Formula	Symmetry	Case	Theory	Result
Ga2AlSb3	C2221	-	r2SCAN	lowest optical phonon at the zone centre (negative if imaginary) 57.69 cm⁻¹; mean lattice thermal conductivity at 300 K 37.74 W/(m K); mean lattice thermal conductivity at 300 K with a single isotope of each element 38.46 W/(m K)
MgPd5	Cmmm, no. 65	+2.4% biaxial strain in the (001) plane, other dimensions held	HSE06	lowest optical phonon at the zone centre (negative if imaginary) 102.7 cm⁻¹
Ni6AgSb	P-6m2, no. 187	on the lattice of Ni6InSb	PBEsol	lowest optical phonon at the zone centre (negative if imaginary) 88.78 cm⁻¹
Re2CoZn	P4mm	-	PBEsol	lowest optical phonon at the zone centre (negative if imaginary) 133.0 cm⁻¹
Al4P3As	P-4m2	+2% biaxial strain in the (001) plane, other dimensions held	PBEsol	lowest optical phonon at the zone centre (negative if imaginary) 96.77 cm⁻¹
LaAgOSe	P4/nmm	+2% uniaxial strain along [001]	r2SCAN	lowest optical phonon at the zone centre (negative if imaginary) 37.27 cm⁻¹; mean electronic relative permittivity 6.686; long-wavelength refractive index (mean over directions) 2.586
V4Co4SiGe3	P-43m, no. 215	at 16 GPa	PBEsol	lowest optical phonon at the zone centre (negative if imaginary) 164.1 cm⁻¹
VRu2Zn	P4/mmm, no. 123	-0.5% uniaxial strain along [110]	HSE06	lowest optical phonon at the zone centre (negative if imaginary) 93.58 cm⁻¹
PbGe9	I-4m2, no. 119	-	GFN1-xTB (tight binding)	lowest optical phonon at the zone centre (negative if imaginary) 26.81 cm⁻¹
NbNi4Ga	C2/m, no. 12	+2% biaxial strain in the (010) plane	SevenNet-0 (machine-learned potential)	lowest optical phonon at the zone centre (negative if imaginary) 87.90 cm⁻¹
MgIn2Se4	I-42m	-0.8% biaxial strain in the (110) plane	PBEsol	lowest optical phonon at the zone centre (negative if imaginary) 63.06 cm⁻¹
Hf3Ru2Pd	P4/mmm, no. 123	-	PBEsol	lowest optical phonon at the zone centre (negative if imaginary) 64.72 cm⁻¹
BeZnTe2	P3m1	-	optPBE-vdW	lowest optical phonon at the zone centre (negative if imaginary) 50.75 cm⁻¹
Hf2N	I41/amd	-	SevenNet-0 (machine-learned potential)	lowest optical phonon at the zone centre (negative if imaginary) 90.39 cm⁻¹
Zn2TeSe	Cm, no. 8	+1.6% biaxial strain in the (001) plane	r2SCAN	lowest optical phonon at the zone centre (negative if imaginary) 38.78 cm⁻¹
SrGaSb	P3m1, no. 156	-	PET-OMAD-S (machine-learned potential)	lowest optical phonon at the zone centre (negative if imaginary) 112.1 cm⁻¹; mean lattice thermal conductivity at 300 K 4.181 W/(m K); lattice thermal conductivity across the c axis at 300 K 4.579 W/(m K); lattice thermal conductivity along the c axis at 300 K 3.386 W/(m K); mean lattice thermal conductivity at 300 K with a single isotope of each element 4.201 W/(m K)
Ba4Mg2PtAuSn4	Imm2, no. 44	-	r2SCAN	lowest optical phonon at the zone centre (negative if imaginary) 34.54 cm⁻¹
In2Si2O7	C2/m	+2% uniaxial strain along [001], other dimensions held	HSE06	lowest optical phonon at the zone centre (negative if imaginary) 108.5 cm⁻¹
La2Ge2Se	R-3m	-	PET-OMAD-S (machine-learned potential)	lowest optical phonon at the zone centre (negative if imaginary) 80.71 cm⁻¹
Fe2Ga3	P-3m1, no. 164	-	PBEsol	lowest optical phonon at the zone centre (negative if imaginary) 94.02 cm⁻¹
LaFe2C2	I4/mmm, no. 139	+3% biaxial strain in the (001) plane	MACE-MPA-0 (machine-learned potential)	lowest optical phonon at the zone centre (negative if imaginary) 84.42 cm⁻¹
InCu2Sn4	R-3m, no. 166	-	PBEsol	lowest optical phonon at the zone centre (negative if imaginary) 53.86 cm⁻¹
TaNiSi	F-43m	+2% biaxial strain in the (001) plane	MACE-MPA-0 (machine-learned potential)	lowest optical phonon at the zone centre (negative if imaginary) 172.3 cm⁻¹
SrCaAuBi	F-43m, no. 216	-	PBEsol	lowest optical phonon at the zone centre (negative if imaginary) 37.79 cm⁻¹